Computed values

- Ga₄NSb₃ (P4̄m2): DFT (PBEsol) average DOS within approximately ±0.2 eV of the Fermi level 0.222 states/eV per atom
- NaCuB2Te4 (I422), at 2 GPa: vdW-DF average DOS within approximately ±0.2 eV of the Fermi level 0.096 states/eV per atom
- ordered ZnSe₀.₂Te₀.₈ (C2/m): DFT (PBE) average DOS within approximately ±0.2 eV of the Fermi level 0.340 states/eV per atom
- 2H-NbSe₂: r²SCAN+D3(BJ) average DOS within approximately ±0.2 eV of the Fermi level 0.877 states/eV per atom
- LuCuSn (P6₃mc): DFT (PBE) average DOS within approximately ±0.2 eV of the Fermi level 0.164 states/eV per atom
- ordered CoGe₀.₄Si₀.₆ (C2/m), +1.5% (001) biaxial strain: r2SCAN meta-GGA average DOS within approximately ±0.2 eV of the Fermi level 0.313 states/eV per atom, DOS spin polarization near E_F 1.94 %, largest local spin magnetic moment μ_spin 0.950 μ_B
- InAlNSb (P3m1), +2% uniaxial strain parallel to [0001]: DFT (PBEsol) average DOS within approximately ±0.2 eV of the Fermi level 0.247 states/eV per atom
- YFeSi (P4/nmm): RPBE average DOS within approximately ±0.2 eV of the Fermi level 0.968 states/eV per atom
- ZnGeSe₂ (P4mm): SCAN average DOS within approximately ±0.2 eV of the Fermi level 0.191 states/eV per atom, average v_F 5.618 10⁵ m/s
- V₂Se₅ (I4/mmm): WC average DOS within approximately ±0.2 eV of the Fermi level 0.741 states/eV per atom
- HfTaSi₂ (R3̄m), +1% uniaxial strain parallel to [112̄0]: DFT (PBEsol) average DOS within approximately ±0.2 eV of the Fermi level 0.543 states/eV per atom, average v_F 4.728 10⁵ m/s, E_strained − E_unstrained 0.451 meV/atom, σ (uniaxial, tension positive) 0.911 GPa
- A15 Cr₃Ge, -3% uniaxial strain parallel to [110]: r2SCAN meta-GGA average DOS within approximately ±0.2 eV of the Fermi level 0.703 states/eV per atom, E_strained − E_unstrained 12.64 meV/atom, σ (uniaxial, tension positive) -11.69 GPa
- CuCoAl₂ (Fm3̄m), using the IrCoAl₂ cell parameters: DFT (PBEsol) average DOS within approximately ±0.2 eV of the Fermi level 0.530 states/eV per atom, average v_F 5.428 10⁵ m/s, largest local spin magnetic moment μ_spin 0.000 μ_B
- Hf4TiCN4 (R3m), -4.5% biaxial strain in the (0001) plane, other dimensions held: DFT (PBE) average DOS within approximately ±0.2 eV of the Fermi level 0.272 states/eV per atom
- PbGa₂Te₄ (I4̄m2), at 3 GPa: DFT (PBEsol) average DOS within approximately ±0.2 eV of the Fermi level 0.514 states/eV per atom
- Hf2CN (P4/mmm): DFT (PBE) average DOS within approximately ±0.2 eV of the Fermi level 0.222 states/eV per atom, average v_F 8.949 10⁵ m/s, Voigt–Reuss–Hill shear modulus 192.2 GPa, Young's modulus E in the Hill approximation 459.3 GPa, elastic modulus C11 500.7 GPa, elastic modulus C12 147.5 GPa